Computed values

compound, space group, case, functional, average volume per atom [Å³ per atom]
Pb₂Cd₂SnTe₅, "R3m, No. 160", ε_biax = -0.75% in the (0001) plane, GGA-PBEsol, 30.0